Calculated properties

C14H9BrO3S (space group P21) | r2SCAN+rVV10 | first-neighbor distance r(C–H): 1.08 Å | first-neighbor distance r(C–O): 1.24 Å | NN C–C separation: 1.35 Å | first-neighbor distance r(C–S): 1.70 Å | first-neighbor distance r(C–Br): 1.89 Å
cubic lanthanum titanium trioxide (space group Pm-3m) | r2SCAN+U | occupation n_5d per La atom: 1.1 | DOS-weighted average of E − EF over occupied La 5d states: -6.41 eV | occupation n_4f per La atom: 0.3 | DOS-weighted average of E − EF over occupied La 4f states: -3.75 eV | occupation n_3d per Ti atom: 2.1 | DOS-weighted average of E − EF over occupied Ti 3d states: -5.06 eV